Q: What does DD-RSH-CAM give for Cd at the Si position in silicon carbodiimide nitride (Aea2)?
A: The shortest Cd–N separation, defect charge +4 is 2.08 angstrom, the Cd displacement from the ideal lattice site, charge state +4 is 3.38 angstrom, the shortest Cd–N separation, defect charge +3 is 2.13 angstrom, the Cd displacement from the ideal lattice site, charge state +3 is 1.31 angstrom, the shortest Cd–N separation, defect charge +2 is 2.12 angstrom and the Cd displacement from the ideal lattice site, charge state +2 is 1.16 angstrom.